DFT results

As measured, GeO2 (P3121) has a formation enthalpy of -1.904 eV/atom (hexagonal, 298 K). r2SCAN predicts that α-quartz GeO2 (space group P3121) (remark: doubtful: it includes the strain energy of another functional's geometry) has a formation energy per atom of -1.75 eV atom⁻¹.